First-principles data

B3LYP-D4/C-PCM gives the second intermediate in the aqueous cleavage of the Hf-O bond of Hf(OH)3-OTi(OH)3 (a cluster model of doped or mixed HfO2) by HF (3 further explicit waters, etchant at 1 mol/L, a path on which the metal first binds the new group; at this point: with the bond whole and a new group other than water on the metal) an angle of the new bond relative to the bond to the leaving group of 92 degrees. B3LYP-D4/C-PCM gives the first intermediate in the aqueous cleavage of the Sn-O bond of Sn(CH3)(OH)2-OSn(OH)2CH3 (a cluster model of a tin-oxo resist) by two HF (3 further explicit waters, etchant at 1 mol/L, its parts already together, a path on which the metal first binds the new group; at this point: with the bond whole and a new group other than water on the metal) an angle of the new bond relative to the bond to the leaving group of 78 degrees.